DFT-PBEsol predicts that a (1 0 1)-oriented MoCo surface [P4/mmm] (film 12.8 angstroms in thickness) has an average nearest-neighbor distance ⟨dNN⟩ of 2.527 angstrom, a film thickness measured between the outermost atomic centers of 10.50 angstrom and a minimum distance between any two atoms of 2.485 angstrom.

rev-vdW-DF2 predicts that a slab cut parallel to the (110) plane of SnPbS2 (around 12 Å thick, {100} surface in the parent cubic setting, substitutional Cd on the outermost Pb sites) has an average nearest-neighbor distance ⟨dNN⟩ of 2.655 angstrom, a z_max − z_min of the atomic positions of 9.029 angstrom and a shortest interatomic distance between a substituted site and the remainder of the film of 2.567 angstrom.

DFT-r2SCAN predicts that a (1 0 0)-oriented PbFCl-type SrFBr surface (film 10.4 angstroms in thickness) has an average nearest-neighbor distance ⟨dNN⟩ of 2.678 angstrom, a film thickness measured between the outermost atomic centers of 8.749 angstrom and a minimum distance between any two atoms of 2.400 angstrom.

PBE+D3(BJ) predicts that a sheet of NbSSe [R3m] (1 layer) has an average nearest-neighbor distance ⟨dNN⟩ of 2.510 angstrom, a z_max − z_min of the atomic positions of 3.243 angstrom and a unit-cell edge length a of 3.371 angstrom.